Computed values

* WC-type NbN, cell and coordinates from the r²SCAN meta-GGA: DFT-PBEsol ⟨v_F⟩ 3.16 ×10⁵ m/s
* MgRuSn4 (#140), cell and coordinates from the r²SCAN meta-GGA: LAK ⟨v_F⟩ 6.12 ×10⁵ m/s